Co4Fe2CGe2, (101) slab, ~12 Å slab cut parallel to the {111} planes of the cubic parent structure / HSE06 hybrid DFT / net magnetization: 1.25 μB/atom
Ga2RuMg(010) surface in P2_1/c, No. 14, 11.1 Å thick film / r2SCAN meta-GGA / mean NN distance: 2.539 angstrom / slab thickness between the outermost nuclei: 10.88 angstrom / closest atom–atom distance: 2.404 angstrom
CoAgK2H6 in P-3m1, No. 164 / DD-RSH-CAM / calculated maximum bandgap in the neighbourhood of the Fermi energy: 5.128 eV / calculated gap between the highest occupied and lowest unoccupied levels: 5.128 eV
TlGaSe2 (thallium gallium diselenide) in I4/mcm, No. 140 / evGW0@r2SCAN / calculated bandgap energy: 1.14 eV; vs lab value: TlGaSe2 (monoclinic, C2/c): band gap = 1.95 eV (indirect)
VTi2HfSi8 in P1, No. 1 / HSE12 / mean density of states in a window of roughly ±0.4 eV centred on E_F: 0.230 states/eV per atom
L12 Ni3Sn in Pm-3m, Cr substituting for Sn, 1 in 8 / GGA-PBEsol (remark: doubtful) / spin polarisation in the vicinity of the Fermi level: 13.74 % / total spin moment m_s of the cell: 1.106 Bohr magnetons
Pd6Ge2As in P31m, Pb substituting for Ge, 1 in 12 / r2SCAN-L (remark: doubtful: it includes the strain energy of another functional's geometry) / substitution energy: 0.72 eV
CsIrS2 in P63/mmc, (11-20) surface, 9.4 Å film / r2SCAN meta-GGA / CBM depth below vacuum: 2.26 eV
Zn8Hf3Sc in P3m1, No. 156, neutral antisite Zn on the Hf sublattice (next to 3 Hf, 1 Sc and 12 Zn), calculated in a cell of 36 atoms / r2SCAN meta-GGA / mean density of states in a window of roughly ±0.4 eV centred on E_F: 0.715 states/eV per atom
ordered Cd0.625Hg0.375Se0.5Te0.5 in Pm, No. 6, Ag-for-Hg substitution (site 1 of 3), sublattice concentration 1/6 / r2SCAN meta-GGA / substitution energy: 0.66 eV
Sc3SiTe2(010) surface in C2/m, No. 12, 18.0 Å thick film / PET-OMat-S (machine-learned potential) / surface energy per unit area: 1.26 J m⁻²
CsAuS2 in P4/mbm / DFT-LDA / B_0: 34 GPa
Al6Ag6Ca in C2/m, No. 12, In-for-Ag substitution (site 3 of 3), sublattice concentration 1/12 / r2SCAN+D3(BJ)-ATM / mean density of states in a window of roughly ±0.4 eV centred on E_F: 0.275 states/eV per atom
V4Mo3 in R-3m, (0001) surface, 12.4 Å film / GGA-PBEsol / mean density of states in a window of roughly ±0.2 eV centred on E_F: 0.943 states/eV per atom
CaCu4As2 in R-3m, Zn substituting for Cu (next to 4 As and 6 Cu), 1 in 16 / GGA-PBEsol / substitution energy: 0.11 eV
MnTe2S6 in C2/m, No. 12 / rVV10 / max. atomic spin moment m_s: 2.753 Bohr magnetons
AgAuK2O4(010) surface in Amm2, No. 38, 10.7 Å thick film / HSE06 hybrid DFT / surface energy per unit area: 0.20 J m⁻²
VRh in Cmmm / GGA-PBEsol / mean density of states in a window of roughly ±0.2 eV centred on E_F: 0.813 states/eV per atom / avg. Fermi velocity v_F: 2.740 10⁵ m/s
FeNb2B2 in P4/mbm, No. 127 / GGA-PBEsol / mean density of states in a window of roughly ±0.4 eV centred on E_F: 0.530 states/eV per atom / spin polarisation in the vicinity of the Fermi level: 37.85 % / max. atomic spin moment m_s: 1.623 Bohr magnetons
Ni2Ru5(0001) surface in R-3m, No. 166, 14.8 Å thick film / r2SCAN+SOC (remark: doubtful: it includes the strain energy of another functional's geometry) / surface energy per unit area: 2.78 J m⁻²
Pt2Mo(110) surface in Immm, No. 71, 9.0 Å thick film / GGA-PBEsol / mean density of states in a window of roughly ±0.2 eV centred on E_F: 0.698 states/eV per atom
ordered SnTe1.5S0.5 in Fmm2, No. 42 / r2SCAN+D3(BJ) / atomic volume: 34.2 Å^3/atom
K2SO3 in P-3m1, N substituting for O, 1 in 18 / HSE06 hybrid DFT / calculated maximum bandgap in the neighbourhood of the Fermi energy: 3.199 eV / calculated gap between the highest occupied and lowest unoccupied levels: 2.699 eV / total spin moment m_s of the cell: 1 Bohr magnetons / max. atomic spin moment m_s: 0.294 Bohr magnetons
BiGdO4(001) surface in P2_1/c, No. 14, 3.9 Å thick film / HSE06 hybrid DFT / ionization potential (IP): 7.39 eV